Crystal  Case  Functional  R(H-C) in the transition-state geometry, new bond [Å]  TS bond length of the Zn–C bond that is cleaved [Å]  Lower limit of the transition-state imaginary frequency [cm^-1]
SiO2(101) surface (α-cristobalite) bearing 4.9 OH/nm² as single silanols  reaction O-ZnMe* + H → O-Zn* + CH4 (ligand's removal by a hydrogen atom; following O-H* + ZnMe2 → O-ZnMe* + CH4; the grafted Zn is bonded to one O of the surface), 1.63 nm² surface cell  r2SCAN+rVV10  1.60  2.06  1094